Calculated properties

Crystal; Symmetry; Method; Remark; Energy relative to the composition-weighted average of Cd₂PbO₄ and Mg₂PbO₄ in their Fd3̄m forms [meV/atom]
CdMg₃O₈Pb₂; R3̄m; DFT (r2SCAN); doubtful: it includes the strain energy of another functional's geometry; 29.80